According to r²SCAN ΔSCF on r²SCAN+rVV10 geometries, a surface Hf atom (bonded to 6 O, and to O of the adsorbate; 2.3 Å below the adsorbate-free surface's top heavy atom; one of 2 alike) beside intact adsorbed MeCHO on amorphous HfO2 with 6.7 OH per nm² (coverage 0.84 per nm²) (remark: its lab check passed, but had no case like this; one small patch, and a learned potential made the glass; its calibration, in a metal, may not carry over; a bond of the surface opens; less sure for a transition metal in a compound) has a Hf 4f7/2 core-electron binding energy (CEBE) from the adsorbate-free substrate's vacuum level on a scale anchored to one measured line of 20.95 eV.

At the r²SCAN level, a Hf substitutional (Hf(Ti)) in alpha-Ti (remark: the same calculation in PBEsol missed its lab check) shows an Ω_rel of 5.2 Å^3, a rate of change of formation energy with (001) in-plane biaxial tensile strain of -51 meV/% and a formation energy change per unit tensile strain under [100] uniaxial stress of -16 meV/%.

At the HSE06 level, Pb replacing Ga (Pb(Ga)) in rhombohedral Ga1 In1 O4 Zn1 (R3m) (remark: a lower state may be missing; a charge may not be stable; this method missed its lab check on levels) shows a PL FWHM (300 K, hole capture, initial charge 0) of 0.64 eV.

According to HSE06 on r²SCAN+rVV10 geometries, Ti-doped polar orthorhombic ZrO2 (Pca2₁) with Ti on 6.25% of cation sites (uniform switching through the tetragonal structure, (001) film, ε_biax = -1%, one quasirandom Zr30Ti2O64 cell) (remark: not checked against measurements) has a polarization switching barrier of 38.8 meV per formula unit.

At the r²SCAN+rVV10 level, a surface Si atom (bonded to 3 O, and to C of the adsorbate; 1.4 Å below the adsorbate-free surface's top heavy atom) beside reacted AlMe3 (split into C2H6Al (on O) and CH3 (on Si)) on dehydrated a-SiO2 (strained, exposed Si sites, 1.4 free OH nm⁻²) (coverage = 0.69/nm2) (remark: one small patch, and a learned potential made the glass; the surface is metastable, as it has a lower form; other products may be lower) shows a minimum Si–O bond length of 1.61 Å, a longest Si–O bond length of 1.72 Å and a Si–C bond length to the adsorbate of 1.84 Å.

According to r²SCAN+rVV10, F adsorbed on clean GaN(10-10), coverage 6.1 nm⁻² (in-plane supercell area: 0.99 nm2) (remark: a rebuilt layer, which a real surface needn't reach; from a provisional projection) has an initial-state average ICOHP of the back bonds to N left unbroken, for surface Ga that gains 1 added F neighbors of -6.12 eV and a ⟨ICOHP⟩ of intact Ga–N backbonds, after modification, surface Ga with 1 added F of -6.03 eV.

At the BEEF-vdW on rescaled rev-vdW-DF2 geometries level, substitutional N at the Co site 0.9 Å below the Co/Si-terminated CoSi(100) surface (nitrogen relaxes away from the ideal site) (remark: the same calculation in rev-vdW-DF2 missed its lab check on pure metals; metastable, as the impurity lies over 1 eV lower away from the site) shows an energy change on moving the impurity to this site from an equivalent site 4.3 Å below the surface of -1.07 eV.

According to ωB97M-V/SMD//B3LYP-D4 with 12 explicit outer waters plus a DLPNO-CCSD(T) correction found without them, the uptake of one C4H7NO4 molecule by [Ti(OH)4(H2O)2](aq) to produce [Ti(C4H5NO4)(OH)2(H2O)](aq) with loss of 3 H2O (ligand, in any protonation state: iminodiacetate) (remark: not checked against measurements, and ωB97M-V/SMD's mean absolute error on binding constants is 1.8 log units) has a decimal logarithm of the equilibrium constant K at 25 °C of 15.2.

According to transition-state theory on rev-vdW-DF2//r²SCAN+rVV10, the reaction Ge2H6(g) + H* → GeH3* + GeH4(g) (exchange with a surface group; the molecule's Ge atom gives one of its own H atoms to the leaving group, and takes the surface's) at a surface Si atom on H-passivated Si(001)-(2×1) with −1.5% biaxial in-plane strain (2.29 nm² simulation cell) (remark: not checked against measurements) has a base-10 logarithm of the rate constant (s⁻¹) at 800 °C, with the adsorbed state as the initial state of 6.0.

According to r²SCAN ΔSCF on r²SCAN+rVV10 geometries, a Cl atom (bonded to 2 Zr of the surface) of reacted AlCl3 (split into AlCl2 (on O and Zr) and Cl (on Zr)) on bare monoclinic ZrO2(-111) (coverage 0.75 per nm²) (remark: its lab check passed, but had no case like this; other products may be lower) has a Cl 2p3/2 core-electron binding energy (CEBE) from the adsorbate-free substrate's vacuum level on a scale anchored to one measured line of 203.26 eV.

At the RPBE//r²SCAN+rVV10 level, the reaction SiCl2(g) + CH3* → CH2(SiHCl2)* (insertion in a surface bond) at a surface Si atom at a step's edge on 4H-polytype SiC, (000-1) surface with bilayer steps, remaining dangling bonds terminated by H (adjacent Si-H group, surface supercell of 2.62 nm²) (remark: not checked against measurements) shows an activation energy from the adsorbed state of 1.92 eV, an energy of the transition state above the separated reactants of 1.96 eV, a reverse activation barrier Ea(rev) of 3.08 eV and an overall activation energy, largest rise from any state to a later one of 1.96 eV.

According to harmonic transition-state theory on optB88-vdW//rev-vdW-DF2, the reaction Ru(dmbd)(CO)3* + O* → Ru(CO)3* + CH3C(CH2)C(CH2)(CH3)O* on Ru(10-11) (dmbd: 2,3-dimethylbutadiene) (remark: the same calculation in rev-vdW-DF2 missed its lab check on barriers; a ligand is bound by another atom than usual; a much lower path may exist) has a log10 of the reverse reaction rate per site in s⁻¹ at unit coverages and 300 °C of 3.0.